Simulation summary

ωB97X-D3(BJ) gives gaseous Si(OSiH3)⁻ (triplet, anion of: (siloxo)silicon) a Si-O distance (center to ligand) of 1.763 Å. LAK on r²SCAN geometries gives a Ga atom (bonded to 4 O at 1.82 to 1.85 Å) in amorphous In-Ga-Zn-O (In:Ga:Zn = 4:2:3) (defect-free quenched configuration #2) (remark: such values missed their lab check; a learned potential made the glass) a quadrupole coupling C_Q of ⁷¹Ga of 6.6 MHz. r²SCAN+rVV10 gives the etch step CHF3(g) → CHF2 (on 1 Au) + F (on 2 Au) (CHF3 breaking its C-F bond) on clean Au(111) (1.16 nm^2 surface supercell) (remark: not checked against measurements) an adsorption energy before reaction (negative if bound) of -0.22 eV and a reaction energy (from the separated reactants to the product) of 1.22 eV. hybrid DFT (HSE06) predicts that the V(Ge)-V(Ge) associate in diamond-cubic Ge (at the measured lattice, charge -3, spin 1/2, about C1 symmetry, nucleus: Ge with 4 Ge at 2.45 to 2.52 Å, 2.52 Å from the atom with the most spin) (remark: probably depends on the cell's size; sensitive to the k-mesh; rough, as it's sensitive to the k-mesh; the isotropic part lacks core polarization) has an isotropic ⁷³Ge hyperfine coupling a of -20.9 MHz and an axial ⁷³Ge hyperfine coupling b (A∥ = a + 2b) of -2.47 MHz. r²SCAN+rVV10 predicts that p-toluidine adsorbed on a-HfO2 with an OH site density of 6.7 sites/nm² (simulation cell cross-section 1.19 nm²) (remark: one patch of a glass that a learned potential made) has a change in the cell's dipole moment on adsorption (positive if its positive end points outward) of 0.22 e Å, a zero-point correction to the adsorption energy of 0.08 eV and a harmonic entropy of adsorption (250 °C, 1 bar) of -204 J/(mol K). r²SCAN on r²SCAN+rVV10 geometries predicts that an unsupported (111) thin film of fluorite-structured CeO2 (Fm-3m) with 5 cation layers (H2O coverage of 5 per 51 Å² on each side) (remark: not checked against measurements; some molecules are loosely bound and turn easily; sensitive to the arrangement of H) has a magnitude of the difference between its faces' vacuum levels of 0.00 eV. ωB97M-V//ωB97X-D3(BJ) predicts that RhCl2⁺ formation from gas-phase RhCl3 (e⁻ + RhCl3 → RhCl2⁺ + Cl + 2e⁻) (remark: not checked against measurements; a ground state's spin is unsure) has a thermochemical threshold energy at 0 K of 12.28 eV. rev-vdW-DF2 predicts that the decomposition of adsorbed CH3OH to adsorbed CH3O and adsorbed H on the nitrogen-terminated (10-11) face of ε-TaN has a O-H distance in the transition state (breaking bond) of 1.17 Å, a magnitude of the transition state's imaginary frequency (rigid slab) of 923 cm-1, a net Bader charge on the adsorbate in the transition state of -0.08 e and a zero-point correction to the forward barrier of -0.14 eV. HSE06 (partly with r²SCAN force constants) + T-matrix and Boltzmann transport gives Li on Ga's site in ZnInGaO4 (R3m) (ordered model, charge -2, no free-carrier scattering, 1e20 defects/cm³) (remark: the same calculation in r2SCAN missed its lab check on dopants that give free carriers; the defect's scattering is probably a little low; the real, disordered material conducts heat much less well) a mean phonon-defect scattering rate (0.5 THz) of 0.049 ns⁻¹, a mean phonon-defect scattering rate (1 THz) of 0.75 ns⁻¹, a mean phonon-defect scattering rate (1.5 THz) of 4.0 ns⁻¹, a mean phonon-defect scattering rate (2 THz) of 22 ns⁻¹, a mean phonon-defect scattering rate (3 THz) of 41 ns⁻¹ and a mean phonon-defect scattering rate (4 THz) of 42 ns⁻¹. r²SCAN+rVV10 gives a single chlorine atom on a suspended graphene membrane with one six-membered ring removed and the 6 pore-rim atoms replaced by nitrogen (remark: not checked against measurements; roughly relaxed, and needn't be a minimum or a saddle) an energy relative to the free atom (held at the neck of the widest channel) of 0.07 eV. r²SCAN+rVV10 gives polar orthorhombic (Pca21) ZrO2 with Y on 12.5% of the cation sites, Ti on 6.25% of the cation sites and compensating vacancies on 3.12% of the O sites (stress-free, one quasi-random Zr26Y4Ti2O62 cell) (remark: the polar phase is strongly distorted) a density of 5.803 g/cm³ and an effective polar phonon frequency of 283 cm-1. PBE0-D3(BJ) gives gaseous WF5(OSiMe3) a W-F distance (centre to ligand) of 1.848 Å, a W-O distance (centre to ligand) of 1.807 Å, an intrinsic atomic orbital charge on the central W of 2.39 e and a Bader charge on the central W of 3.51 e.